Formula & Symmetry & Theory & Result \\
\hline
PtLiCl$_4$ & No. 15 & r2SCAN+rVV10 & E_above_hull 68 meV per atom; cohesion energy 3.28 eV per atom; density ρ 4.48 g/cm³; ΔH$_f$ (incl. SOC) -1.114 eV per atom \\
C$_{15}$H$_{11}$CrNO$_3$ & No. 2 & r2SCAN+rVV10 & E_above_hull 288 meV per atom; cohesion energy 5.28 eV per atom; density ρ 1.63 g/cm³ \\